First-principles data

According to r²SCAN+D3(BJ), rhombohedral Al1 Ga5 In1 P7 [R3m] has a calculated lowest direct bandgap of 1.629 eV.

According to DFT-HSE06, NbPd6Ga [P4/mmm] (on the lattice of NbNi6Ga) has a D(E) averaged from about 0.2 eV below to about 0.2 eV above EF of 0.135 states/eV per atom.

At the r²SCAN+SOC level, OsPdBi [F-43m] shows a calculated electronic band gap of 0.00 eV.

According to BEEF-vdW, tetragonal tungsten monophosphide [I4_1md] has a lowest zone-center optical phonon frequency (negative if imaginary) of 113.3 1/cm.

According to DFT-HSE06, HfTi2C3 [P3m1] has a ΔEf of -0.72 eV/atom.

According to DFT-r2SCAN, tetragonal Cu1 Mn1 Ni1 [I4mm] has a mean atomic volume of 12.0 Å³ per atom.

At the PET-OMat-S (machine-learned potential) level, orthorhombic Co3 O5 Sr2 [Immm] (remark: without LO-TO splitting) shows a highest Γ-point phonon frequency of 554 1/cm.

According to EV93, trigonal barium zinc oxide [P3_121] (-1.2% uniaxial strain along [0001]) has a calculated lowest direct bandgap of 2.936 eV.